Task: estimate the PBEsol result for the (11-20) surface of CoCu [P-6m2] (7.4 Å film).
Answer: surface energy 2.33 J/m2

Q: What does PBE give for the (11-20) surface of In3P2Sb [P3m1] (8.7 Å film)?
A: The surface energy is 0.39 J/m2.

Q: What does PBE give for a (10-10)-oriented surface of TiSiC2 [P6_3mc] (14.0 Å film)?
A: The surface energy is 1.90 J/m2.

Q: What does PBEsol give for a (010)-oriented surface of Cd3SSeTe [Cm] (8.7 Å film)?
A: The surface energy is 0.31 J/m2.